{"compound": "amorphous In-Ga mixed oxide with a molar In-to-Ga ratio of 1:5", "system": "In atom (neighbours O at 2.08, 2.12, 2.14, 2.23 and 2.25 Å; nearest metal Ga at 3.09 Å; 5.1 Å from the defect) at an O vacancy (charge +1; the missing O was bonded to 3 Ga; nearest metals Ga at 1.8 Å, Ga at 2.2 Å, Ga at 2.2 Å, Ga at 2.7 Å and Ga at 3.4 Å)", "method": "LAK on r2SCAN geometries", "remark": "a learned potential made the glass; this form is never the stable one in HSE06", "s-orbital spin population in the atom's PAW sphere [electrons]": 0.002, "p-orbital spin population in the atom's PAW sphere [electrons]": 0.000, "d contribution to the atomic spin moment inside the PAW sphere [electrons]": 0.001}
{"compound": "Na + S system (two neutral atoms in free space)", "system": "lowest-lying state found, unrestricted orbitals", "method": "scalar-relativistic CCSD(T)", "remark": "unlike r2SCAN's", "number of excess majority-spin electrons at a distance of 0.15 Å": 1, "number of excess majority-spin electrons at a distance of 0.25 Å": 1}
{"compound": "amorphous In-Zn mixed oxide with a molar In-to-Zn ratio of 5:1", "system": "O atom (bonded to 4 In; 3.26 Å from the defect) at interstitial H (charge -1; as a hydroxyl; nearest metals Zn at 2.4 Å, Zn at 2.5 Å, In at 2.7 Å, In at 2.7 Å and In at 3.5 Å)", "method": "DFT (r2SCAN)", "remark": "such values missed their lab check; a learned potential made the glass; it may ionize in a larger cell; metals trap two of the electrons, and in HSE06 such forms are almost never as stable as charge +1; includes a lasting rearrangement of the glass", "oxygen-17 quadrupolar coupling C_Q [MHz]": -2.91, "EFG asymmetry parameter η": 0.42}
{"compound": "amorphous Al2O3 with 7.2 OH per 100 Å² of surface", "system": "reaction O-H* + Ru(C6H6)(chd) → O-Ru(chd)(C6H6·H)* (Ru(C6H6)(chd) = (benzene)(1,3-cyclohexadiene)ruthenium), in-plane cell area 1.11 nm², pressure of the gas 10 Pa", "method": "transition-state theory on HSE06-D3(BJ)//r2SCAN+rVV10", "remark": "r2SCAN+rVV10 missed its lab check on sticking probabilities; a lower path may exist; includes a surface proton's move; one patch of a glass that a learned potential made; the slab has a lower form; with estimated vibrations", "log10 of the rate constant from the adsorbed state in s⁻¹ at 250 °C": -9.8}
{"compound": "aqueous reaction Si(NH2)(OH)2-NHSiH3 + HF2⁻ (Si–N scission, SiN_x cluster model)", "system": "3 additional explicit water molecules, 1 M etchant, associative mechanism", "method": "ωB97M-V/SMD//B3LYP-D4", "remark": "this method missed its lab check; probably overstates the barrier, as another protonated group would leave first; ωB97M-V's Si-N barriers are far below those from measured etch rates", "gas-phase electronic component of the free-energy barrier at 25 °C [kJ mol⁻¹]": 102.4, "continuum solvation component of the Gibbs free energy barrier at 25 °C [kJ mol⁻¹]": -41.2, "zero-point component ΔE_ZPE of the Gibbs activation energy at 25 °C [kJ mol⁻¹]": -4.0, "thermal enthalpy contribution to ΔG‡ at 25 °C [kJ mol⁻¹]": -3.1, "activation entropy term −TΔS‡ at 25 °C [kJ mol⁻¹]": 7.5}
{"compound": "monoclinic ZrO2", "space_group": "P21/c", "system": "Ti on Zr's site, charge +2, spin 1, about C1 symmetry, nucleus: Ti with 7 O at 1.89 to 2.17 Å, part of the defect, 2.11 Å from the atom with the most spin", "method": "hybrid DFT (HSE06)", "remark": "a lower, rearranged state exists", "spin density integrated over the atom's Voronoi cell [electrons]": -0.060, "s-orbital spin population in the atom's PAW sphere [electrons]": -0.003, "p-orbital spin population in the atom's PAW sphere [electrons]": -0.005, "integrated d spin density inside the atomic PAW sphere [electrons]": -0.058}
{"compound": "hydrogen interstitial (H_i) in the vicinity of the interface between HfO2/SiO2 and Si0.75Ge0.25(001) coherently strained to silicon", "system": "0.7 Å into the amorphous SiO2 from interface 4, the lower (001) face of Si0.75Ge0.25 against SiO2, bonded to 1 O at charge +1, bonded to 1 Si at charge -1, Fermi level at the VBM of Si0.75Ge0.25, against H2 molecules", "method": "DFT (r2SCAN)", "remark": "one site in one model; its depth differs with its charge; not checked against measurements", "formation energy of the +1 charge state [eV]": 0.52}
{"compound": "amorphous In-Ga-Zn oxide (In:Ga:Zn = 3:1:2)", "system": "O atom (bonded to 1 Ga and 2 Zn at 1.80 to 1.89 Å), defect-free, quenched sample 6", "method": "r2SCAN with semicore states", "remark": "such values missed their lab check; a learned potential made the glass", "oxygen-17 quadrupolar coupling C_Q [MHz]": 4.78}